First-principles data

With r²SCAN+U, we obtain for Li4Cr2Ti3V3O16 [P1] a max. atomic moment of 2.40 μB, a μ_0M_s of 0.00 T and an energy gain of the FM state over the most stable alternative spin configuration of -13 meV per magnetic atom.
Calculations on Sr8PbCu7F32 [Immm] with r²SCAN+U (remark: the magnetic order is undecided) yield a max. atomic moment of 0.80 μB, a μ_0M_s of 0.02 T and an energy gain of the FM state over the most stable alternative spin configuration of 0.0 meV per magnetic atom.
With r²SCAN, we obtain for CoTh3Si2 [Pnma] a max. atomic moment of 0.79 μB, a μ_0M_s of 0.09 T, an absolute value of the spin polarization at E_F of 22 % and an energy gain of the FM state over the most stable alternative spin configuration of 19 meV per magnetic atom.
With r²SCANh, we obtain for CoBa2Si2O7 [P-421m] a max. atomic moment of 2.52 μB, a μ_0M_s of 0.00 T and an energy gain of the FM state over the most stable alternative spin configuration of -3 meV per magnetic atom.
With r²SCAN+U+rVV10, we obtain for Cr5P4O16 [P-1] (remark: the magnetic order is undecided) a max. atomic moment of 3.08 μB, a μ_0M_s of 0.16 T and an energy gain of the FM state over the most stable alternative spin configuration of -10 meV per magnetic atom.
Calculations on IrCo2 [Cmcm] with r²SCAN yield a max. atomic moment of 2.04 μB, a μ_0M_s of 1.44 T, an absolute value of the spin polarization at E_F of 40 % and an energy gain of the FM state over the most stable alternative spin configuration of 102 meV per magnetic atom.
With r²SCAN+U, we obtain for MnCa4O5 [R-3m] a max. atomic moment of 4.34 μB, a μ_0M_s of 0.00 T and an energy gain of the FM state over the most stable alternative spin configuration of -4 meV per magnetic atom.
Calculations on Ga16FeBi7S32 [I4] with r²SCAN (remark: the magnetic order is undecided) yield a max. atomic moment of 3.69 μB, a μ_0M_s of 0.04 T and an energy gain of the FM state over the most stable alternative spin configuration of 0.0 meV per magnetic atom.